Calculated properties

With DFT (PBE), we obtain for neutral Ca_{i} in MnCa6N5 (P6_3/mcm) (24-atom simulation cell, with respect to the elemental phases) (remark: doubtful: it includes the strain energy of another functional's geometry) a defect formation enthalpy ΔHf of 3.12 eV. Calculations on Hf2SiGeO8 (C222) with DFT (PBE) yield a D_calc of 6.730 g/cm3, an avg. NN distance rNN of 1.878 Å, a unit cell dimension a of 5.377 Å, a length of lattice vector b of 9.989 Å, a unit-cell edge length c of 5.381 Å and an average distance from Ge to its 6 nearest neighbors of 1.948 Å. With DFT (PBE), we obtain for the MoW (100) surface (Cmmm) (slab thickness = 9.5 Å) an E_vac − EF of 4.02 eV. Calculations on the Al2GaN2As (100) surface (I-4m2) (slab thickness = 5.1 Å) with DFT (LDA) yield an avg. NN distance rNN of 1.959 Å, a slab thickness between the outermost nuclei of 4.519 Å and a separation of the closest pair of atoms of 1.843 Å. With optB88-vdW, we obtain for a neutral Al-on-Li antisite in LiPtAl2 (Fm-3m) (32-atom cell, from the pure elements) (remark: doubtful: it includes the strain energy of another functional's geometry) a defect formation enthalpy ΔHf of 2.10 eV. Calculations on the Ti2CN (10-10) surface (R-3m) (slab thickness = 4.3 Å) with DFT (r2SCAN) yield an E_vac − EF of 4.37 eV. With rSCAN, we obtain for a (11-20) thin film of strontium digermanide (SrGe2) (~8 Å thick, outermost Sr replaced by La) an E_vac − EF of 4.04 eV. With DFT (PBE), we obtain for the Zn3GeO4 (11-20) surface (R3m) (slab thickness = 8.5 Å) a surface energy of 0.32 J m-2. With PET-OMAD-S (machine-learned potential), we obtain for the (11-20) facet of cesium oxide (Cs2O) (R-3m) (slab thickness = 8.5 Å) a surface energy of 0.15 J m-2. With DFT (PBEsol), we obtain for Ga_{Sn} (site 1 of 2) in Sn3GeO8 (Immm) (sublattice concentration 1/6) (remark: doubtful) a total spin magnetic moment of the cell of 0.164 Bohr magnetons and a largest single-site spin moment (m_max) of 0.028 Bohr magnetons. With DFT (r2SCAN), we obtain for Li_{Na} in elpasolite (dipotassium sodium hexafluoroaluminate) (sublattice concentration 1/4) a unit cell dimension a of 8.012 Å, an average distance from the dopant site to its 6 nearest neighbors of 2.157 Å and a relative change in volume per atom of -2.137 %. Calculations on the AlInCu2O4 (010) surface (C2/m) (slab thickness = 7.6 Å) with DFT (PBE) (remark: doubtful: it includes the strain energy of another functional's geometry) yield a surface energy of 0.75 J m-2. With SCAN, we obtain for neutral Vac_{Zr} in TiZrS4 (P-3m1) (supercell of 24 atoms) (remark: doubtful: the moment doesn't fit the electron count, so bands are partly filled on this k-mesh) a total spin magnetic moment of the cell of 3.301 Bohr magnetons and a largest single-site spin moment (m_max) of 0.371 Bohr magnetons. With DFT (PBEsol), we obtain for a neutral Ta vacancy in TaNbN (P31m) (27-atom cell, from the pure elements) a defect formation enthalpy ΔHf of 3.08 eV. With DFT (PBE), we obtain for the TiHfSi4 (010) surface (Amm2) (slab thickness = 3.6 Å) a surface energy of 1.95 J m-2. Calculations on neutral F_{i} in rock-salt sodium fluoride (Fm-3m) (supercell of 32 atoms) with DFT (PBEsol) yield a largest displacement magnitude among host-lattice atoms of 0.882 Å.